First-principles data

wurtzite aluminum nitride (P63mc, no. 186), C_N–Ga_Al, charge +1, spin 1, about C1 symmetry, nucleus: Al with 3 N at 1.85 Å and 1 C at 2.15 Å, 2.15 Å from the atom with the most spin by r²SCAN on HSE06 geometries (remark: the isotropic part lacks core polarization) => isotropic ²⁷Al hyperfine coupling a -8.69 MHz, axial ²⁷Al hyperfine coupling b (A∥ = a + 2b) 6.94 MHz